| Formula | Space group | Theory | Remark | Photon energy at which the direct absorption coefficient reaches 1 μm⁻¹ [eV] | Calculated blueshift of the absorption onset from the bandgap [eV] | Photon energy at which the direct absorption coefficient reaches 10 μm⁻¹ [eV] | Direct absorption coefficient at 589 nm [per μm] | Ideal solar cell efficiency for a 0.5 μm thick absorber with direct absorption only [%] |
|---|---|---|---|---|---|---|---|---|
| CaZnOSe | Pnma | r2SCAN shifted to the HSE06 gap | - | 3.30 | 0.10 | 4.49 | 0.00 | 2.1 |
| K3TbSi2O7 | P63/mcm | r2SCAN shifted to the HSE06 gap | 4f levels left out | 6.32 | 1.02 | 7.58 | 0.00 | 0.0 |
| C5H14AsNO4 | P21 | r2SCAN+rVV10 shifted to the HSE06 gap | - | 6.88 | 0.24 | 7.52 | 0.00 | 0.0 |
| C10H10O6 | P-1 | r2SCAN+rVV10 shifted to the HSE06 gap | - | 4.49 | 0.05 | 4.56 | 0.00 | 0.0 |
| C11H11ClN2O2S | P-1 | r2SCAN+rVV10 shifted to the HSE06 gap | - | 3.95 | 0.04 | 4.00 | 0.00 | 0.0 |
| C8H6N2O | P21/c | r2SCAN+rVV10 shifted to the HSE06 gap | - | 4.24 | 0.27 | 4.26 | 0.00 | 0.0 |
| GdDyH2Br4 | P-6m2 | r2SCAN+rVV10 shifted to the HSE06 gap | 4f levels left out | 4.92 | 0.32 | 5.54 | 0.00 | 0.0 |
| Rb2Pb2Ti2O7 | P-3m1 | r2SCAN shifted to the HSE06 gap+SOC | - | 4.26 | 0.16 | 4.55 | 0.00 | 0.0 |
| RbAu(SO4)2 | P-1 | r2SCAN shifted to the HSE06 gap | - | 3.79 | 0.35 | 3.95 | 0.00 | 0.4 |
| Na4La3BiS8 | R-3m | r2SCAN shifted to the HSE06 gap+SOC | - | 3.09 | 0.29 | 3.09 | 0.00 | 3.2 |
| YSbO4 | I41/a | r2SCAN shifted to the HSE06 gap | - | 4.45 | 0.02 | 5.03 | 0.00 | 0.0 |
| BeGaF5 | C2/c | r2SCAN shifted to the HSE06 gap | - | 9.44 | 0.50 | 9.73 | 0.00 | 0.0 |
| BaSr2ZnO4 | Cmcm | r2SCAN shifted to the HSE06 gap | - | 4.40 | 0.06 | 5.07 | 0.00 | 0.0 |
| Sr2PbCdCl8 | P2/m | r2SCAN+rVV10 shifted to the HSE06 gap | - | 5.13 | 0.26 | 5.42 | 0.00 | 0.0 |
| Li2TlAsBr6 | R-3 | r2SCAN shifted to the HSE06 gap+SOC | - | 2.82 | 0.08 | 3.30 | 0.00 | 6.7 |
| tricesium hexafluoroscandate (Cs3ScF6) | P4/mnc | r2SCAN shifted to the HSE06 gap | - | 8.69 | 0.28 | 9.17 | 0.00 | 0.0 |